Computed values

formula & space group & theory & calculated Eg^dir [eV] \\
\hline
RbUI4 & C2/m & HSE06 & 2.12 \\